Simulation summary

MnNiAs (Pnma) | r2SCAN | site magnetic moment (max.) 3.92 Bohr magnetons | magnetization 1.12 T | modulus of the electron spin polarization P(EF) 78 % | E(lowest non-FM order) − E(FM) 17 meV per magnetic atom
GdPtAu (Pnma) | r2SCAN (remark: the magnetic order is undecided) | site magnetic moment (max.) 7.04 Bohr magnetons | magnetization 0.00 T | modulus of the electron spin polarization P(EF) 0.0 % | E(lowest non-FM order) − E(FM) -3 meV per magnetic atom
Mn₂NiPtSb₂ (I4̄2d) | r2SCAN | site magnetic moment (max.) 3.99 Bohr magnetons | magnetization 0.86 T | modulus of the electron spin polarization P(EF) 49 % | E(lowest non-FM order) − E(FM) 137 meV per magnetic atom
SrMn₄As₂Te₂ (I4/mmm) | r2SCAN+rVV10 | site magnetic moment (max.) 3.94 Bohr magnetons | magnetization 0.00 T | E(lowest non-FM order) − E(FM) -437 meV per magnetic atom
Be₂MnO₃ (Aea2) | r2SCAN+U | site magnetic moment (max.) 4.09 Bohr magnetons | magnetization 0.00 T | E(lowest non-FM order) − E(FM) -27 meV per magnetic atom
LaNiReO₆ (P2₁/m) | PBEsol | site magnetic moment (max.) 1.45 Bohr magnetons | magnetization 0.00 T | E(lowest non-FM order) − E(FM) -17 meV per magnetic atom
Ba₂OsMoO₆ (Fm3̄m) | r2SCAN+U | site magnetic moment (max.) 1.53 Bohr magnetons | magnetization 0.00 T
EuRh₃B₂ (P6/mmm) | PBE | site magnetic moment (max.) 6.66 Bohr magnetons | magnetization 0.99 T | modulus of the electron spin polarization P(EF) 46 % | E(lowest non-FM order) − E(FM) 5 meV per magnetic atom [measured: EuRh3B2 (phase not stated): saturation moment per atom 0.0933 μB (ground state)]
MgNiTc₂O₆ (R3) | r2SCAN+U | site magnetic moment (max.) 1.67 Bohr magnetons | E(lowest non-FM order) − E(FM) -166 meV per magnetic atom
CuMn₂O₆ (P3̄1m) | r2SCAN | site magnetic moment (max.) 2.27 Bohr magnetons | magnetization 0.42 T | modulus of the electron spin polarization P(EF) 100 %
Li₂ZrV₂O₅ (P1̄) | r2SCAN | site magnetic moment (max.) 1.97 Bohr magnetons | magnetization 0.00 T | E(lowest non-FM order) − E(FM) -297 meV per magnetic atom
BaCr2F7 (Cc) | r2SCAN | site magnetic moment (max.) 3.01 Bohr magnetons | magnetization 0.00 T | E(lowest non-FM order) − E(FM) -8 meV per magnetic atom